Computed values

CHGNet 0.3.0 (machine-learned potential) predicts that lead zirconate (P4mm) ((100) in-plane biaxial strain of +0.75%) has an energy relative to the unstrained cell of 0.954 meV/atom and a mean in-plane stress, positive in tension of 1.308 GPa.